| Crystal | Space group | System | expt. | Functional | Remark | Formation energy per atom [eV/atom] |
|---|---|---|---|---|---|---|
| TaWMo | Fmm2 | - | - | PET-MAD-S 1.6 (machine-learned potential) | - | -0.06 |
| TiVN<sub>2</sub> | P4/mmm | - | - | LDA | doubtful: it includes the strain energy of another functional's geometry | -1.77 |
| W<sub>3</sub>Se<sub>5</sub>S | - | ultrathin sheet | - | r2SCAN | - | -0.64 |
| CoAl2 | I4/mmm | - | - | PBEsol | - | -0.44 |
| hexagonal BaTiS3 | P63/mmc | - | - | MACE-MPA-0 (machine-learned potential) | - | -1.65 |
| GeSb<sub>2</sub>S<sub>2</sub>Te<sub>2</sub> | R3m | - | - | MACE-MPA-0 (machine-learned potential) | doubtful: it includes the strain energy of another functional's geometry | -0.13 |
| Ba<sub>2</sub>AlSb | Amm2 | - | - | PET-OMat-S (machine-learned potential) | - | -0.61 |
| SrCuO2 | Cmcm | - | - | PBE | - | -1.72 |
| Al<sub>6</sub>NP<sub>2</sub>As<sub>3</sub> | Cm | - | - | PBE | doubtful: it includes the strain energy of another functional's geometry | -0.54 |
| Ge<sub>5</sub>Si | I-4m2 | - | - | SevenNet-l3i5 (machine-learned potential) | - | 0.00 |
| NiFe | Pmma | - | - | PBEsol | - | -0.02 |
| TaNbO<sub>5</sub> | C2/m | - | - | SevenNet-l3i5 (machine-learned potential) | - | -2.68 |
| SrCa<sub>2</sub>MgPb<sub>2</sub> | Pmn2<sub>1</sub> | - | - | PBEsol | doubtful: it includes the strain energy of another functional's geometry | -0.48 |
| Sc<sub>2</sub>GaAlS<sub>6</sub> | R3 | - | - | PW91 | doubtful: it includes the strain energy of another functional's geometry | -1.40 |
| Al<sub>3</sub>Ga<sub>5</sub>N<sub>8</sub> | I-4m2 | - | - | PBEsol | - | -0.95 |
| Al<sub>2</sub>Ga<sub>2</sub>PAs<sub>2</sub>Sb | P2 | - | - | r2SCAN | - | -0.45 |
| K<sub>4</sub>Ag<sub>2</sub>AsP | Amm2 | - | - | PBE+D3(BJ) | doubtful: it includes the strain energy of another functional's geometry | -0.37 |
| α-cristobalite SiO<sub>2</sub> | - | - | formation enthalpy = -909.5 kJ/mol (α-cristobalite, 298 K) | revPBE+D3(BJ) | doubtful: it includes the strain energy of another functional's geometry | -2.70 |
| WMoTe<sub>4</sub> | Pmn2<sub>1</sub> | - | - | LDA | doubtful: it includes the strain energy of another functional's geometry | -0.20 |
| SnPbSi<sub>3</sub>CGe<sub>4</sub> | Cm | - | - | PBE | - | 0.32 |
| PdNiGe | Pmn21 | - | - | PBE | doubtful: it includes the strain energy of another functional's geometry | -0.26 |
| ReSTe | R3m | - | - | rev-vdW-DF2 | - | -0.04 |
| Nb<sub>4</sub>CN<sub>4</sub> | I4/m | - | - | LDA | doubtful: it includes the strain energy of another functional's geometry | -1.16 |
| GaAl<sub>5</sub>As<sub>5</sub>P | Cm | - | - | PBE | - | -0.21 |
| Sc<sub>4</sub>AlInN<sub>6</sub> | Cm | - | - | vdW-DF-cx | - | -1.80 |
| Bi<sub>2</sub>Sb<sub>2</sub>Se<sub>3</sub>Te<sub>3</sub> | Pm | - | - | PET-MAD-S 1.6+D3(BJ) (machine-learned potential) | - | -0.29 |
| K<sub>2</sub>PtSi<sub>2</sub> | P-3m1 | - | - | PET-OMat-S (machine-learned potential) | - | -0.04 |
| KH2N | P42/ncm | - | KH2N (P21/m): formation enthalpy = -28.25 kcal/mol (298 K) | PBE | doubtful: it includes the strain energy of another functional's geometry | -0.34 |
| Ta<sub>6</sub>B<sub>4</sub>AlSi | C2/m | - | - | LDA | - | -0.46 |
| GeSi13 | R3m | - | - | LDA | doubtful: it includes the strain energy of another functional's geometry | 0.01 |
| rock-salt SnSe | Fm-3m | - | SnSe (Pnma): formation enthalpy = -88.7 kJ/mol (298.15 K) | LDA | - | -0.44 |
| HfZrTi<sub>2</sub>O<sub>8</sub> | C222 | - | - | MACE-MPA-0 (machine-learned potential) | - | -3.39 |